Simulation summary

rhombohedral ordered YTe0.5S0.5(11-20) slab (space group R3m, #160), t_film = 5.9 Å
functional: r2SCAN+rVV10
surface energy: 1.1 J/m²

rhombohedral ordered Sc0.4In0.6N(11-20) slab (space group R3m, #160), t_film = 5.2 Å
functional: DFT (PBEsol)
surface energy: 1.6 J/m²

orthorhombic YPd2Ga(1 0 0) slab (space group Pnma, #62), t_film = 7.3 Å
functional: DFT (PBEsol)
surface energy: 1.7 J/m²

rock-salt ThC(0 0 1) slab (space group Fm-3m, #225), t_film = 13.2 Å
functional: DFT (PBEsol)
surface energy: 1.0 J/m²

orthorhombic Fe3N2(0 0 1) slab (space group Pnma, #62), t_film = 16.5 Å
functional: hybrid DFT (HSE06)
remark: doubtful: it includes the strain energy of another functional's geometry
surface energy: 1.7 J/m²

tetragonal CsLiCdTe2(1 0 0) slab (space group I-4m2, #119), t_film = 9.2 Å
functional: DFT (PBEsol)
surface energy: 0.4 J/m²

Mg2La3In4 (space group C2/m), (010) surface, 9.9 Å film
functional: PET-OMAD-S (machine-learned potential)
surface energy: 0.7 J/m²

monoclinic FeNi4(1 0 0) slab (space group C2/m, #12), t_film = 3.6 Å
functional: PET-OMat-S (machine-learned potential)
surface energy: 2.4 J/m²